First-principles data

rev-vdW-DF2 run on surface decomposition of MoOI4* to MoI4* + O* on the Si termination of Mo5Si3(110) (remark: the barrier may be far too high, as the path may not begin at the reactant's lowest pose) finished: Mo-O bond length in the transition state (breaking bond) = 2.91 Å, magnitude of the imaginary frequency at the transition state in the rigid-slab approximation = 77 cm⁻¹, net charge on the adsorbate at the saddle point (Bader partitioning) = -2.05 e, ZPE correction to E_a,fwd = -0.02 eV